the cubic BeTe (110)/rhombohedral BiFeO3 (11-20) interface was studied in r²SCAN+rVV10 with HSE06 band edges, where its band offset VBM(film) − VBM(substrate) equals 2.33 eV and its band offset CBM(film) − CBM(substrate) equals 1.34 eV.
Within r²SCAN+rVV10 with HSE06 band edges, the tetragonal CaO2 (001)/cubic SiGe (110) interface is found to have a band offset VBM(film) − VBM(substrate) of -2.35 eV and a band offset CBM(film) − CBM(substrate) of 1.75 eV.
Within r²SCAN+rVV10 with HSE06 band edges, the rhombohedral ZnTiO3 (10-14)/tetragonal Ba3SiO5 (112) interface is found to have a band offset VBM(film) − VBM(substrate) of -3.42 eV and a band offset CBM(film) − CBM(substrate) of -3.60 eV.
the rhombohedral NaTmS2 (0001)/hexagonal InGaO3 (10-10) interface was studied in r²SCAN+rVV10 with HSE06 band edges (remark: 4f levels left out), where its band offset VBM(film) − VBM(substrate) equals 2.10 eV and its band offset CBM(film) − CBM(substrate) equals 1.97 eV.
the cubic Li3NbO4 (110)/rhombohedral RbLaSe2 (10-11) interface was studied in r²SCAN+rVV10 with HSE06 band edges, where its band offset VBM(film) − VBM(substrate) equals -2.02 eV and its band offset CBM(film) − CBM(substrate) equals 0.60 eV.
F-43m TiNiSn(110) on P4mm PbTiO3(100) was studied in r²SCAN+rVV10 with HSE06 band edges, where its band offset VBM(film) − VBM(substrate) equals 2.05 eV and its band offset CBM(film) − CBM(substrate) equals -0.21 eV.
the tetragonal ZrO2 (100)/orthorhombic Na3AgO2 (001) interface was studied in r²SCAN+rVV10 with HSE06 band edges, where its band offset VBM(film) − VBM(substrate) equals -1.97 eV and its band offset CBM(film) − CBM(substrate) equals 1.42 eV.
Within hybrid DFT (HSE06), the cubic GaP (110)/cubic GaAs (110) interface is found to have a band offset VBM(film) − VBM(substrate) of -0.60 eV.